First-principles data

amorphous ternary oxide containing indium and gallium in a mole ratio of 3 to 1, O atom (bonded to 3 In and 1 Ga; 3.91 Å from the defect) at interstitial H (charge +1; as a hydroxyl; nearest metals In at 2.6 Å, Ga at 2.6 Å, Ga at 2.7 Å, In at 2.9 Å and In at 2.9 Å) by r2SCAN meta-GGA (remark: such values missed their lab check; a learned potential made the glass) -> quadrupole coupling C_Q of ¹⁷O -2.02 MHz, field-gradient asymmetry η 0.15
amorphous In-Ga-Zn oxide (In:Ga:Zn = 5:1:3), O atom (bonded to 2 In and 2 Zn; 3.63 Å from the defect) at an O vacancy holding one H (charge -1; as H on metal; the missing O was bonded to 1 In, 1 Ga and 1 Zn; nearest metals Zn at 1.5 Å, In at 2.1 Å, Ga at 2.5 Å, Zn at 3.3 Å and Zn at 3.4 Å) by LAK on r2SCAN geometries (remark: such values missed their lab check; a learned potential made the glass; it may ionize in a larger cell; metals trap two of the electrons, and in HSE06 such forms are almost never as stable as charge +1) -> quadrupole coupling C_Q of ¹⁷O 3.66 MHz
amorphous In-Ga-Zn-O (In:Ga:Zn = 3:2:1), O atom (bonded to 2 In, 1 Ga and 1 Zn; 3.97 Å from the defect) at interstitial H (charge -1; as a hydroxyl; nearest metals In at 2.6 Å, In at 2.6 Å, Ga at 2.7 Å, In at 2.7 Å and Ga at 3.0 Å) by LAK on r2SCAN geometries (remark: such values missed their lab check; a learned potential made the glass; it may ionize in a larger cell; metals trap two of the electrons, and in HSE06 such forms are almost never as stable as charge +1; the sign means little, as η is near 1) -> quadrupole coupling C_Q of ¹⁷O -3.19 MHz
amorphous ternary oxide containing indium and gallium in a mole ratio of 2 to 1, O atom (bonded to 3 In; 3.51 Å from the defect) at an O vacancy (charge +2; the missing O was bonded to 2 In and 1 Ga; nearest metals Ga at 2.1 Å, In at 2.3 Å, In at 2.4 Å, In at 3.4 Å and In at 3.6 Å) by HSE06 on r2SCAN geometries (remark: such values missed their lab check; a learned potential made the glass) -> quadrupole coupling C_Q of ¹⁷O 4.89 MHz
amorphous ternary oxide containing indium and gallium in a mole ratio of 1 to 2, O atom (bonded to 1 In and 2 Ga at 1.82 to 2.18 Å), defect-free, quenched sample 8 by r2SCAN with semicore states (remark: such values missed their lab check; a learned potential made the glass) -> quadrupole coupling C_Q of ¹⁷O 6.08 MHz
amorphous In-Zn oxide (In:Zn = 5:1), O atom (bonded to 3 In and 1 Zn; 2.96 Å from the defect) at an O vacancy holding one H (charge -1; as H on metal; the missing O was bonded to 3 In; nearest metals In at 1.7 Å, In at 1.9 Å, In at 2.3 Å, Zn at 3.0 Å and In at 3.8 Å) by r2SCAN meta-GGA (remark: such values missed their lab check; a learned potential made the glass; it may ionize in a larger cell; metals trap two of the electrons, and in HSE06 such forms are almost never as stable as charge +1) -> quadrupole coupling C_Q of ¹⁷O 1.70 MHz, field-gradient asymmetry η 0.69
low-density amorphous InGaZnO4 (5.24 g/cm³), O atom (bonded to 1 In, 1 Ga and 1 Zn; 2.60 Å from the defect) at an O vacancy with one H 2.4 Å away (charge -1; as H on metal; the missing O was bonded to 1 Ga and 2 Zn; the metals nearest to the vacant site are Zn at 1.5 Å, Ga at 1.6 Å, Zn at 1.6 Å, Zn at 3.5 Å and Ga at 3.6 Å) by LAK on r2SCAN geometries (remark: such values missed their lab check; a learned potential made the glass; metals trap two of the electrons, and in HSE06 such forms are almost never as stable as charge +1) -> quadrupole coupling C_Q of ¹⁷O 4.53 MHz
amorphous ternary oxide containing indium and gallium in a mole ratio of 1 to 5, O atom (bonded to 1 In and 2 Ga; 3.77 Å from the defect) at an O vacancy (charge 0; the missing O was bonded to 1 In and 2 Ga; nearest metals In at 1.4 Å, Ga at 1.5 Å, Ga at 2.5 Å, In at 3.4 Å and Ga at 3.6 Å) by LAK on r2SCAN geometries (remark: such values missed their lab check; a learned potential made the glass) -> quadrupole coupling C_Q of ¹⁷O 4.10 MHz